{"formula": "interstitial H near the SiO2/GaN(1-100) interface", "case": "4.6 Å inside a-SiO2 from interface 1, coordinated by 1 O (q = +1) or 1 Si (q = -1)", "xc": "HISS", "remark": "one site in one model; its depth differs with its charge; the same calculation in HSE06 missed its lab check", "ε(+1/-1) − E_VBM, GaN [eV]": 4.06}